First-principles data

Calculations on an O atom (bonded to 1 In, 1 Ga and 1 Zn; 2.80 Å from the defect) at an O vacancy holding two H (charge 0; as two H on metals; the missing O was bonded to 1 In, 1 Ga and 2 Zn; nearest metals Ga at 1.9 Å, Zn at 2.2 Å, In at 2.4 Å, Zn at 2.5 Å and Ga at 3.5 Å) in melt-quenched amorphous InGaZnO$_4$ (quench rate 3 K/ps) with r2SCAN (remark: not checked against measurements; a learned potential made the glass; with the core hole its sign may differ) yield an initial-state O 1s core-level binding energy shift relative to the O average in the defect-free film of -0.49 eV and an O 1s binding energy shift in the initial-state approximation, relative to the same atom without the defect of -0.26 eV.